Simulation summary

DFT (r2SCAN) run on HfSH2 in R3m, on the lattice of HfSeH2 finished: lowest q = 0 optical phonon frequency ν_opt (minus sign if imaginary) = 225.2 1/cm
MACE-MPA-0 (machine-learned potential) run on cesium potassium osmium oxide CsKOsO4 in I-4, tetragonal finished: lowest q = 0 optical phonon frequency ν_opt (minus sign if imaginary) = 56.51 1/cm
GFN1-xTB (tight binding) run on indium aluminum phosphide In3Al2P5 in I-4m2, tetragonal finished: lowest q = 0 optical phonon frequency ν_opt (minus sign if imaginary) = 48.54 1/cm
DFT (r2SCAN) run on Na2ZnSiS2Se2 in Fmm2, +2.4% biaxial strain in the (010) plane finished: lowest q = 0 optical phonon frequency ν_opt (minus sign if imaginary) = 67.22 1/cm, average high-frequency dielectric constant = 4.275, long-wavelength refractive index n∞ averaged over polarisation directions = 2.068